compound & functional & remark & result \\
\hline
F-43m BAs(110) on P42/mnm MgSb2O6(101) & r²SCAN+rVV10 with HSE06 band edges & - & E$_v$(film) - E$_v$(substrate) 2.33 eV; E$_c$(film) - E$_c$(substrate) 0.811 eV \\
In(101) on an AlF$_3$(11−20) substrate & r²SCAN+rVV10 & this method failed a lab check: a work of adhesion's change between two substrates & interfacial cleavage energy 0.190 J m-2; effective work of adhesion min(W$_{sep}$, 2γ_metal) 0.195 J m-2; Young contact angle θ$_Y$ 129 degrees \\
cubic C(110) on top of LuNiSb(110) & r²SCAN+rVV10 & - & minimum interfacial distance 2.07 Å \\
P6/mmm MgB2(10-10) on P-1 Mg2V2O7(001) & r²SCAN+rVV10 & - & minimum interfacial distance 1.42 Å; dipole potential step across the interface 0.182 eV \\
Ag$_2$GeO$_3$(010)/rhombohedral Al$_2$O$_3$(01-12) & r²SCAN+rVV10 with HSE06 band edges & - & E$_v$(film) - E$_v$(substrate) 1.66 eV; E$_c$(film) - E$_c$(substrate) -5.30 eV \\
MoSi$_2$(001) on top of trigonal GeO$_2$(10-11) & r²SCAN+rVV10 & - & minimum interfacial distance 1.65 Å \\
Pm-3m CsBr(110) on Fd-3m Si(111), fit 4 & r²SCAN+rVV10 with HSE06 band edges & - & E$_v$(film) - E$_v$(substrate) -3.55 eV; E$_c$(film) - E$_c$(substrate) 0.896 eV \\
Cu(110) on top of AgGaSe$_2$(101) & r²SCAN+rVV10 & this method failed a lab check: work of separation & work of separation (WoS) 1.62 J m-2 \\